First-principles data

1. Y6AgS4 (Cmcm): r2SCAN nearest neighbours (Y–S) 2.73 Å, nearest neighbours (Ag–Y) 2.99 Å
2. Y3MgZn4 (R-3m): r2SCAN nearest neighbours (Y–Zn) 2.93 Å, nearest neighbours (Mg–Zn) 3.02 Å
3. Tm3Ni7B2 (P6_3/mmc): r2SCAN nearest neighbours (Ni–B) 2.03 Å, nearest neighbours (Ni–Ni) 2.48 Å, nearest neighbours (Tm–Ni) 2.88 Å
4. CsCoBr3 (C2/m): r²SCAN+U+rVV10 nearest neighbours (Co–Br) 2.37 Å, nearest neighbours (Cs–Br) 3.68 Å
5. ScTi5Zn6 (C2/m): r2SCAN nearest neighbours (Ti–Zn) 2.72 Å, nearest neighbours (Sc–Zn) 2.80 Å
6. Yb3Si5 (P-62m): r2SCAN nearest neighbours (Si–Si) 2.38 Å, nearest neighbours (Yb–Si) 2.98 Å
7. Sc(TeO3)Cl (Pnma): r2SCAN nearest neighbours (Te–O) 1.85 Å, nearest neighbours (Sc–O) 2.02 Å, nearest neighbours (Sc–Cl) 2.65 Å
8. Y7C3OI6 (Pmma): r²SCAN+rVV10 nearest neighbours (Y–O) 2.16 Å, nearest neighbours (Y–C) 2.48 Å, nearest neighbours (Y–I) 2.98 Å
9. Cs2CdPdF6 (I4/mmm): r2SCAN nearest neighbours (Pd–F) 1.99 Å, nearest neighbours (Cd–F) 2.10 Å, nearest neighbours (Cs–F) 3.06 Å
10. VWFe (P4/nmm): r2SCAN nearest neighbours (V–Fe) 2.56 Å, nearest neighbours (V–W) 2.66 Å
11. Ag3Au2Zn9 (C2/m): r2SCAN nearest neighbours (Zn–Zn) 2.50 Å, nearest neighbours (Au–Zn) 2.65 Å, nearest neighbours (Ag–Zn) 2.68 Å, nearest neighbours (Ag–Ag) 2.70 Å
12. NiAu2Sn2 (I4_1/amd): r2SCAN nearest neighbours (Ni–Sn) 2.50 Å, nearest neighbours (Ni–Au) 2.72 Å
13. Rb2VBr6 (Immm): r²SCAN+U+rVV10 nearest neighbours (V–Br) 2.47 Å, nearest neighbours (Rb–Br) 3.61 Å
14. LiTl2GaF6 (Fm-3m): r2SCAN nearest neighbours (Ga–F) 1.92 Å, nearest neighbours (Li–F) 2.19 Å, nearest neighbours (Tl–F) 2.90 Å
15. PaHSBr (R3m): r²SCAN+rVV10 nearest neighbours (Pa–H) 2.25 Å, nearest neighbours (Pa–S) 2.73 Å, nearest neighbours (H–Br) 2.92 Å
16. NH4NiWSe4 (P1): r²SCAN+rVV10 nearest neighbours (N–H) 1.03 Å, nearest neighbours (Ni–Se) 2.33 Å, nearest neighbours (W–Se) 2.33 Å